Calculated properties

- YNiCuZn in R3m, #160, (11-20) slab, 8.3 Å film: DFT (r2SCAN) work function φ 4.01 eV
- Y2ZnSn in P21/m, #11, (010) slab, 8.4 Å film: hybrid DFT (HSE06) work function φ 3.20 eV
- TiBi2 in Fddd, #70, (100) slab, 7.2 Å film: DFT (PBEsol) work function φ 4.17 eV
- Nb2Ir2In in P4/mbm, (101) surface, 9.6 Å film: hybrid DFT (HSE06) work function φ 3.97 eV
- KTl, thin (11-20)-oriented layer, about 11 Å thick, with Hg for the outermost Tl: hybrid DFT (HSE06) (remark: doubtful: this k-mesh is coarse for a metal) work function φ 2.66 eV
- VNi2Zn in P4/mmm, #123, (110) slab, 9.0 Å film: hybrid DFT (HSE06) work function φ 4.43 eV
- LaYAg2 in Fm-3m, #225, (110) slab, 13.0 Å film: DFT-LDA work function φ 3.29 eV
- Tm, (001) film, about 8 Å thick, with La for the outermost Tm: HSE03 work function φ 2.74 eV
- CaLa4Zn5 in P4/mmm, (101) surface, 10.8 Å film: hybrid DFT (HSE06) work function φ 3.02 eV
- SrGe2As2, neutral Sr vacancy in a sheet, 35-atom cell: revTPSS (remark: doubtful) work function φ 4.76 eV
- FeAl in Imma, #74, (001) slab, 16.3 Å film: hybrid DFT (HSE06) (remark: doubtful: the cells may be in different spin or electronic states, so their differences needn't come from the stated change) work function φ 4.36 eV
- Hf3ZrC4 in P4/mmm, (110) surface, 4.6 Å film: r2SCAN+rVV10+SOC (remark: doubtful) work function φ 3.04 eV
- MgScAu2Si2 in P-6m2, #187, (11-20) slab, 4.2 Å film: hybrid DFT (HSE06) work function φ 4.30 eV
- La2AuAl6Ge4 in R-3m, #166, (10-11) slab, 3.7 Å film: GAM work function φ 3.94 eV
- LaNiRuGe2 in I-4m2, (100) surface, 12.2 Å film: DFT (r2SCAN) work function φ 3.73 eV
- Y3Ag2In in P4/mmm, (101) surface, 3.4 Å film: DFT (PBEsol) work function φ 3.68 eV
- Hf2Ta2CN3 in P-3m1, (11-20) surface, 7.7 Å film: DFT (r2SCAN) work function φ 4.24 eV
- MnCo3B2 in Fmm2, (110) surface, 5.4 Å film: DFT (r2SCAN) work function φ 4.31 eV
- CrPd4Au4 in I4/mmm, #139, (100) slab, 8.4 Å film: DFT (PBEsol) (remark: not the ground state) work function φ 4.95 eV
- AuNi3Sn3 in Cm, #8, (010) slab, 8.0 Å film: DFT (r2SCAN) work function φ 4.56 eV
- A15 Fe, (001) slab, 11.6 Å film: DFT (PBEsol) work function φ 4.11 eV; vs measured: Fe (Im-3m): work function = 4.4 eV ((001) face, approximate value)
- Ru2NiCu in P4/mmm, (110) surface, 3.6 Å film: DFT (PBEsol) work function φ 4.89 eV
- Y2SnC in P63/mmc, #194, (11-20) slab, 9.0 Å film: DFT (PBEsol) work function φ 2.85 eV
- TiFe2Rh, (110) film, about 8 Å thick, with Mn for the outermost Fe: BLYP (remark: doubtful) work function φ 4.20 eV
- LaPdCuSn2 in P4/nmm, #129, (100) slab, 9.0 Å film: HISS work function φ 4.26 eV
- HfTiNi2 in P21/m, #11, (010) slab, 7.9 Å film: MS1 work function φ 4.07 eV
- ZrSnSe4, substitutional Ga on the Sn site in a sheet, 25% Ga: rSCAN work function φ 6.39 eV
- Ca3Ag2Zn in P4/mmm, #123, (101) slab, 3.4 Å film: hybrid DFT (HSE06) work function φ 3.04 eV
- Ba2Au6Ge3 in P-62m, (10-10) surface, 13.6 Å film: DFT (PBEsol) work function φ 3.25 eV
- Cu3Sn, (111) film, about 9 Å thick, with In for the outermost Sn: DFT (r2SCAN) (remark: doubtful) work function φ 4.54 eV
- LiYCu2P2 in P-3m1, #164, (10-10) slab, 13.6 Å film: DFT (r2SCAN) work function φ 4.54 eV
- Ti2Mo3 in C2/m, (100) surface, 19.0 Å film: WC work function φ 3.48 eV